Simulation summary

- NaIr₂ (No. 227): hybrid DFT (HSE06) mean atomic volume 16.7 Å³ per atom
- Ti₂Sn₃S₇Se₃ (No. 156): revPBE0 calculated band-gap energy 1.56 eV
- Ca2MgO3 (Immm), at 3 GPa: CAM-B3LYP calculated band-gap energy 9.15 eV
- Ga₂S₂Te (No. 9), uniaxially strained by -1.5% along [100]: hybrid DFT (HSE06) (remark: doubtful: two programs disagree under PBEsol) average nearest-neighbor distance 2.318 angstrom, shortest bond length from S to its first coordination sphere 2.214 angstrom